Simulation summary

LAK on r2SCAN geometries run on amorphous InGaZnO4 of low density (4.75 g/cm³), O atom (bonded to 2 In and 1 Ga; 3.42 Å from the defect) at an O vacancy holding one H (charge -1; as H on metal; the missing O was bonded to 2 In, 1 Ga and 1 Zn; nearest metals Ga at 1.7 Å, Zn at 2.6 Å, In at 2.6 Å, In at 3.0 Å and Zn at 3.4 Å) (remark: such values missed their lab check; a learned potential made the glass; it may ionize in a larger cell; metals trap two of the electrons, and in HSE06 such forms are almost never as stable as charge +1; includes a lasting rearrangement of the glass) finished: ¹⁷O NMR quadrupolar coupling parameter C_Q = 4.63 MHz
LAK on r2SCAN geometries run on amorphous In-Ga-Zn oxide (In:Ga:Zn = 2:2:1), O atom (bonded to 3 Ga; 3.01 Å from the defect) at interstitial H (charge +1; as a hydroxyl; nearest metals Ga at 2.4 Å, Ga at 2.4 Å, In at 2.9 Å, In at 3.1 Å and Ga at 3.1 Å) (remark: such values missed their lab check; a learned potential made the glass) finished: ¹⁷O NMR quadrupolar coupling parameter C_Q = 4.12 MHz
r2SCAN run on a-InZnO (In:Zn = 1:1), O atom (bonded to 4 In; 3.10 Å from the defect) at an O vacancy (charge +2; the missing O was bonded to 4 In; nearest metals In at 2.3 Å, In at 2.3 Å, In at 2.3 Å, In at 2.5 Å and In at 3.3 Å) (remark: such values missed their lab check; a learned potential made the glass; the structure isn't a minimum in HSE06; includes a lasting rearrangement of the glass) finished: ¹⁷O NMR quadrupolar coupling parameter C_Q = -1.26 MHz, quadrupolar asymmetry = 0.22
HSE06 on r2SCAN geometries run on amorphous phase of In-Ga-Zn-O with 4:1:1 cation stoichiometry, O atom (bonded to 4 In; 3.02 Å from the defect) at an O vacancy holding two H (charge +2; as one H on metal and a hydroxyl; the missing O was bonded to 4 In; nearest metals In at 2.1 Å, In at 2.2 Å, In at 2.3 Å, In at 2.7 Å and In at 3.6 Å) (remark: such values missed their lab check; a learned potential made the glass; includes a lasting rearrangement of the glass) finished: ¹⁷O NMR quadrupolar coupling parameter C_Q = 1.04 MHz
r2SCAN with semicore states run on amorphous phase of In-Ga-Zn-O with 3:1:2 cation stoichiometry, O atom (bonded to 2 In and 2 Zn at 1.90 to 2.29 Å), sample 1, generated by quenching, no defect introduced (remark: such values missed their lab check; a learned potential made the glass) finished: ¹⁷O NMR quadrupolar coupling parameter C_Q = -2.56 MHz
HSE06 on r2SCAN geometries run on amorphous phase of In-Ga-Zn-O with 1:2:1 cation stoichiometry, O atom (bonded to 1 In and 2 Ga at 1.85 to 2.06 Å), sample 2, generated by quenching, no defect introduced (remark: such values missed their lab check; a learned potential made the glass) finished: ¹⁷O NMR quadrupolar coupling parameter C_Q = 6.35 MHz
r2SCAN run on amorphous phase of In-Ga-Zn-O with 3:2:1 cation stoichiometry, O atom (bonded to 3 In and 1 Ga at 1.85 to 2.46 Å), sample 1, generated by quenching, no defect introduced (remark: such values missed their lab check; a learned potential made the glass) finished: ¹⁷O NMR quadrupolar coupling parameter C_Q = 3.21 MHz, quadrupolar asymmetry = 0.25
HSE06 on r2SCAN geometries run on amorphous phase of In-Ga-Zn-O with 1:1:2 cation stoichiometry, O atom (bonded to 2 In and 2 Zn; 3.17 Å from the defect) at an O vacancy (charge 0; the missing O was bonded to 2 In and 2 Zn; nearest metals Zn at 1.7 Å, In at 1.8 Å, In at 2.5 Å, Zn at 2.6 Å and Zn at 3.5 Å) (remark: such values missed their lab check; a learned potential made the glass; the sign means little, as η is near 1) finished: ¹⁷O NMR quadrupolar coupling parameter C_Q = -1.03 MHz
LAK on r2SCAN geometries run on amorphous phase of In-Ga-Zn-O with 1:3:2 cation stoichiometry, O atom (bonded to 2 Ga and 1 Zn; 3.31 Å from the defect) at interstitial H (charge -1; as H on metal; nearest metals Ga at 1.6 Å, Ga at 2.5 Å, Zn at 2.8 Å, Zn at 2.9 Å and Zn at 3.4 Å) (remark: such values missed their lab check; a learned potential made the glass; usually not the lowest form at this charge; includes a lasting rearrangement of the glass) finished: ¹⁷O NMR quadrupolar coupling parameter C_Q = 4.39 MHz
HSE06 on r2SCAN geometries run on a-GaZnO (Ga:Zn = 2:1), O atom (bonded to 2 Ga and 1 Zn at 1.83 to 1.98 Å) (the lower in coupling of 2 such), sample 2, generated by quenching, no defect introduced (remark: such values missed their lab check; a learned potential made the glass) finished: ¹⁷O NMR quadrupolar coupling parameter C_Q = 4.78 MHz
LAK on r2SCAN geometries run on amorphous phase of In-Ga-Zn-O with 10:1:1 cation stoichiometry, O atom (bonded to 3 In; 2.79 Å from the defect) at an O vacancy (charge +2; the missing O was bonded to 4 In; nearest metals In at 2.1 Å, In at 2.4 Å, In at 2.6 Å, In at 2.6 Å and Zn at 3.4 Å) (remark: such values missed their lab check; a learned potential made the glass) finished: ¹⁷O NMR quadrupolar coupling parameter C_Q = 4.30 MHz
LAK on r2SCAN geometries run on amorphous phase of In-Ga-Zn-O with 2:1:1 cation stoichiometry, O atom (bonded to 3 In and 1 Zn; 3.44 Å from the defect) at an O vacancy holding two H (charge +2; as one H on metal and a hydroxyl; the missing O was bonded to 4 In; nearest metals In at 2.0 Å, In at 2.3 Å, In at 2.4 Å, In at 2.7 Å and In at 3.6 Å) (remark: such values missed their lab check; a learned potential made the glass) finished: ¹⁷O NMR quadrupolar coupling parameter C_Q = -3.69 MHz
HSE06 on r2SCAN geometries run on amorphous phase of In-Ga-Zn-O with 3:1:1 cation stoichiometry, O atom (bonded to 2 In and 1 Zn; 2.55 Å from the defect) at interstitial H (charge -1; as H on metal; nearest metals Zn at 1.7 Å, In at 1.9 Å, Zn at 2.3 Å, In at 2.7 Å and In at 3.3 Å) (remark: such values missed their lab check; a learned potential made the glass; usually not the lowest form at this charge; includes a lasting rearrangement of the glass) finished: ¹⁷O NMR quadrupolar coupling parameter C_Q = -3.17 MHz
HSE06 on r2SCAN geometries run on a-InGaO (In:Ga = 1:1), O atom (bonded to 3 In and 1 Ga; 2.95 Å from the defect) at interstitial H (charge -1; as H on metal; nearest metals Ga at 1.7 Å, In at 2.0 Å, Ga at 2.7 Å, In at 3.3 Å and In at 3.3 Å) (remark: such values missed their lab check; a learned potential made the glass; usually not the lowest form at this charge) finished: ¹⁷O NMR quadrupolar coupling parameter C_Q = 2.06 MHz
HSE06 on r2SCAN geometries run on amorphous In-Ga oxide (In:Ga = 1:2), O atom (bonded to 2 In and 1 Ga; 2.90 Å from the defect) at an O vacancy (charge 0; the missing O was bonded to 4 In; nearest metals In at 1.9 Å, In at 2.1 Å, In at 2.2 Å, Ga at 3.3 Å and In at 3.6 Å) (remark: such values missed their lab check; a learned potential made the glass) finished: ¹⁷O NMR quadrupolar coupling parameter C_Q = 5.29 MHz
HSE06 on r2SCAN geometries run on In2O3 in the amorphous state, O atom (bonded to 4 In; 3.73 Å from the defect) at interstitial H (charge -1; as H on metal; nearest metals In at 1.9 Å, In at 2.0 Å, In at 2.9 Å, In at 3.1 Å and In at 3.1 Å) (remark: such values missed their lab check; a learned potential made the glass; usually not the lowest form at this charge) finished: ¹⁷O NMR quadrupolar coupling parameter C_Q = -1.87 MHz